formula  symmetry  system  method  remark  result
Mg2NbPd3  P4/mmm  +2% (100) biaxial strain, out-of-plane dimension fixed  r²SCAN  doubtful  strain energy 11.41 meV per atom
BaCu2O2  I41/amd  shear strain of +3% between the [100] and [001] directions  PET-OMat-S (machine-learned potential)  -  strain energy 0.735 meV per atom; shear stress τ 0.504 GPa
Cu2InAlS4  I-42m  under uniaxial strain of -4.5% in the [001] direction, other dimensions fixed  r²SCAN+D3(BJ)-ATM  -  strain energy 13.88 meV per atom; uniaxial stress σ (positive in tension) -5.201 GPa
SrMgAl4  P6/mmm  -2% uniaxial strain along [11-20]  vdW-DF-cx  doubtful: the k-mesh, or the interpolation on it, may be too coarse  strain energy -0.818 meV per atom; uniaxial stress σ (positive in tension) -0.065 GPa
BaV2PdO8  P-3  +2% biaxial strain in the (11-20) plane  r²SCAN  -  strain energy 3.430 meV per atom; average in-plane stress (tensile positive) 1.902 GPa
zinc-blende GaN  F-43m  +3% shear strain between [110] and [001]  PET-MAD-S 1.6 (machine-learned potential)  -  strain energy 5.129 meV per atom; shear stress τ 4.806 GPa
MgTaCo2  P4/mmm  +1.6% (001) biaxial strain  HSE06  doubtful  strain energy 5.795 meV per atom; average in-plane stress (tensile positive) 3.793 GPa
CdZn3S4  Amm2  -1.6% biaxial strain in the (001) plane  r²SCAN  -  strain energy 2.725 meV per atom; average in-plane stress (tensile positive) -1.323 GPa
InGa3AsBi3  Amm2  -0.5% (001) biaxial strain  LDA  -  strain energy 0.347 meV per atom; average in-plane stress (tensile positive) -0.342 GPa
W3MoS2Se6  P3m1  +1.5% (0001) biaxial strain  r²SCAN+D3(BJ)  -  strain energy 6.887 meV per atom; average in-plane stress (tensile positive) 3.624 GPa
HgZnSSe  P3m1  +3% (0001) biaxial strain  GGA-PBEsol  -  strain energy 11.83 meV per atom; average in-plane stress (tensile positive) 2.596 GPa
27R-SiC  -  uniaxially strained by +3% along [1-100]  GGA-PBEsol  -  strain energy 13.12 meV per atom; uniaxial stress σ (positive in tension) 13.46 GPa
InGa3Te3Se  P3m1  +0.75% (0001) biaxial strain  rVV10  -  strain energy 0.692 meV per atom; average in-plane stress (tensile positive) 0.482 GPa
moganite (SiO2)  C2/c  +1.5% biaxial strain in the (010) plane  r²SCAN  -  strain energy 1.565 meV per atom; average in-plane stress (tensile positive) 1.285 GPa
Ag3AsSe4  P-43m  -2.4% biaxial strain in the (111) plane  HISS  -  strain energy 6.267 meV per atom; average in-plane stress (tensile positive) -1.577 GPa
Mg2SnGeN4  Pmn21  under uniaxial strain of -1.5% in the [100] direction, other dimensions fixed  GGA-PBEsol  -  strain energy 2.516 meV per atom; uniaxial stress σ (positive in tension) -4.259 GPa